DFT results

[r²SCAN] trigonal La2O2(O2) [P3121]: energy of formation = -3.14 eV per atom